Computed values

a mean-field microkinetic model on r2SCAN+rVV10//rev-vdW-DF2 (worse than guessing on published processes) run on thermal ALD of TiSi2 on Si-terminated C49-TiSi2(021) (axes a < c < b) from Ti(N(CH3)2)2Cl2, then SiH3Cl, doses: 10 Pa for 2 s then 100 Pa for 10 s, with 5 s purges (remark: this model missed its lab check; growth from the precursor alone may be false; the model has no sink for the precursor's carbon, so any that stays limits growth; some by-products' volatility is assumed; no growth of TiSi2, with solid Si3N4 favoured; that may be false, as this functional puts deposition too far uphill; not yet steady) finished: net Si growth per cycle (300 °C) = 0.016 atoms/nm², net Ti growth per cycle (300 °C) = 0.0082 atoms/nm²
a mean-field microkinetic model on r2SCAN+rVV10//rev-vdW-DF2 (worse than guessing on published processes) run on thermal ALD of ZrSi2 on Si-terminated ZrSi2(021) (axes c < a < b) from Zr(N(CH3)2)4, then Si3H8, doses: 10 Pa for 2 s then 100 Pa for 10 s, with 5 s purges (remark: this model missed its lab check; growth from the precursor alone may be false; the model has no sink for the precursor's carbon, so any that stays limits growth; no growth of ZrSi2, with solid Si3N4 favoured; that may be false, as this functional puts deposition too far uphill) finished: net Si growth per cycle (100 °C) = 0.00 atoms/nm², net Zr growth per cycle (100 °C) = 0.00 atoms/nm²
a mean-field microkinetic model on r2SCAN+rVV10//rev-vdW-DF2 (worse than guessing on published processes) run on thermal ALD of Ti₅Si₃ on Si/Ti-terminated Ti₅Si₃(0001) using TiI₄ and then SiH₄, doses: 10 Pa for 2 s then 100 Pa for 10 s, with 5 s purges (remark: this model missed its lab check; self-limited growth, off the film's composition; the amount may depend on the film's assumed reach) finished: net Si growth per cycle (300 °C) = 3.3 atoms/nm², net Ti growth per cycle (300 °C) = 2.4 atoms/nm²